Computed values

We ran r2SCAN meta-GGA on an In atom (bonded to 5 O; 3.88 Å from the defect) at an O vacancy holding one H (charge +1; as H on metal; the missing O was bonded to 2 In, 1 Ga and 1 Zn; nearest metals Zn at 2.1 Å, Ga at 2.2 Å, In at 2.6 Å, In at 2.7 Å and Ga at 3.3 Å) in low-density amorphous InGaZnO₄ (4.75 g/cm³) (remark: such values missed their lab check, which had only other elements; a learned potential made the glass; the sign means little, as η is near 1) and found that its quadrupole coupling C_Q of ¹¹⁵In is -185 MHz and its field-gradient asymmetry η is 0.99.